First-principles data

Calculations on the gas-phase dissociative electron attachment e⁻ + P(OEt)3 → P(OEt)2 + OEt⁻ with B2GP-PLYP-D3(BJ)//ωB97X-D3(BJ) (remark: not checked against measurements) yield a thermochemical reaction threshold ΔE(0 K) of 2.29 eV.